Calculated properties

Within PET-OMat-S (machine-learned potential), TaV2Fe3 (space group P4/mmm) is found to have a compression modulus of 213 GPa.
Within rMS-RPBEl, silver incorporated on the titanium sublattice (Ag_Ti) in Mo4Ti (space group R-3m) (1 in 7) is found to have a density of electronic states g(E) within roughly 0.4 eV on either side of the Fermi level of 0.642 states/eV per atom.
The (001) surface of MnNi2 (space group I41/amd) (21.5 Å film) was studied in MEAM (force field), where its surface energy σ equals 1.79 J m-2.
IrNb(001) (space group P2_1/m) (4.9 Å film) was studied in HSE (remark: doubtful), where its work function φ equals 4.30 eV.
Within r²SCAN, Sn3TiS6Se2 (space group R-3m) is found to have a median energy of optical transitions of 4.287 eV.
Mo3As (space group Pm-3n) was studied in SevenNet-0 (machine-learned potential), where its mean atomic volume equals 15.2 Å^3/atom.
Mg3Ca(10-11) (space group P6_3/mmc) (15.7 Å film) was studied in PBEsol+D3(BJ), where its work function φ equals 3.49 eV.
Within PET-OMat-S (machine-learned potential), In8AuPd6 (space group R-3) is found to have a mean atomic volume of 20.6 Å^3/atom.
Within HISS, SnAg2Ca(001) (space group Pmmn) (10.6 Å film) is found to have a work function φ of 3.28 eV.
Al2InY (space group P4/mmm) was studied in MS-B86bl, where its density of electronic states g(E) within roughly 0.4 eV on either side of the Fermi level equals 0.362 states/eV per atom.
Within rVV10, sulfur incorporated on the selenium sublattice (S_Se) in 1T-vanadium(IV) selenide (1 in 18) is found to have a density of electronic states g(E) within roughly 0.4 eV on either side of the Fermi level of 0.699 states/eV per atom, a spin polarization around the Fermi energy of 25.60 %, a net spin magnetic moment per cell of 6.847 μB and a largest local spin magnetic moment μ_spin of 0.840 μB.
Within GGA-PBEsol, ZnCd2SeTe2(100) (space group I-4m2) (8.8 Å film) is found to have a calculated Eg^dir of 1.320 eV.
A (11-20) surface slab of Rb3HCl2 (about 9 Å thick ({110} on the underlying cubic axes), with K for the outermost Rb) was studied in HSEsol, where its calculated electronic band gap equals 3.67 eV.
Ni substituting for Zn in CaZn (space group R-3m) (1 in 14) was studied in SevenNet-0 (machine-learned potential), where its substitution energy equals 0.21 eV.
AlGaSSe2 (space group Cc) was studied in r²SCAN, where its electron effective mass equals 0.25 m₀.
Within GGA-PBEsol, Ta2Si (space group I4/mcm) is found to have a density of electronic states g(E) within roughly 0.4 eV on either side of the Fermi level of 0.591 states/eV per atom.